DFT results

gaseous YCl2(NEt2)⁻, doublet, rearranged, anion of: dichloro(diethylamido)yttrium | ωB97X-D3(BJ) | Y partial atomic charge (Hirshfeld): 0.18 e | Hirshfeld q_min(Cl): -0.40 e | maximum Cl partial atomic charge (Hirshfeld): -0.39 e | Y Hirshfeld spin population: 0.90 | Hirshfeld spin population on each Cl atom: 0.02